Computed values

N$_{2}$S$_{3}$Cl$_{2}$ (P2$_{1}$) / LDA / calculated lowest direct band-gap energy E$_{dir}$ 1.997 eV
UWC$_{2}$ (Pnma) / SG4 / electronic density of states near the Fermi level (within about 0.4 eV) 0.960 states/eV per atom
AcZn2VN4 (I-42m) / PBEsol / elastic stiffness coefficient c$_{13}$ 113.1 GPa / elastic stiffness coefficient c$_{33}$ 149.1 GPa / elastic stiffness coefficient c$_{44}$ 54.04 GPa / Voigt-Reuss-Hill Poisson ratio ν$_{VRH}$ 0.341 / longitudinal wave speed c$_{L}$ in a polycrystal 5.360 km s⁻¹ / S-wave velocity of the polycrystalline material 2.631 km s⁻¹
CoPtNi$_{2}$Si$_{5}$ (11$\bar{2}$0) (P3m1), 7.5 Å thick layer / TASK / electron work function 4.6 eV
InTaOBr4 (C2), sheet, 4 layers / HSEsol+SOC / ionization potential (IP) 6.5 eV
La4GeAs2 (I-42d), Si substituting for Ge, 1 in 4 / HSE06 / substitution energy 0.4 eV
Pd$_{2}$TeSe$_{6}$ (11$\bar{2}$0) (P$\bar{3}$1m), 10.1 Å thick layer / r2SCAN / electron affinity χ 5.0 eV
SrGaSiH (P3m1), (11-20) surface, 6.2 Å film / r2SCAN / calculated electronic band gap 0.0 eV
La$_{2}$Sb (101) (P4/nmm), 12.3 Å thick layer / HSE06 / calculated electronic band gap 0.0 eV; vs experiment: bulk La2Sb (I4/mmm): band gap 0 eV (a metal, no gap)
ScV2AlO6 (R3), neutral H interstitial, 40-atom cell / r2SCAN / electron spin polarization in an energy window around E$_{F}$ 100 % / M$_{tot}$ per cell 17 μ_B / largest local spin magnetic moment μ$_{spin}$ 1.827 μ_B
Ta$_{2}$Fe$_{3}$Co (10$\bar{1}$0) (P6$_{3}$/mmc), 8.1 Å thick layer / r2SCAN / electron work function 4.4 eV
CrRuIrGa (F-43m), (110) surface, 4.2 Å film / PBEsol (remark: not the ground state) / surface formation energy 2.3 J/m^2
Ba$_{3}$ZrRu$_{2}$O$_{9}$ (P6$_{3}$/mmc), Sn$_\text{Ru}$ center, on 1 of 4 sublattice sites / PBEsol / substitution energy -1.1 eV
Sr2Au2PAs (P-6m2), (11-20) surface, 4.4 Å film / optB88-vdW / electron affinity χ 3.2 eV
Cs2GeSe4 (P-1), neutral Cs vacancy (site 2 of 2), 28-atom cell, from the pure elements / PET-OMAD-S (machine-learned potential) / formation energy 3.1 eV
V2Ru2Ga (Cmcm), (110) surface, 11.9 Å film / r2SCAN / electronic density of states near the Fermi level (within about 0.2 eV) 0.643 states/eV per atom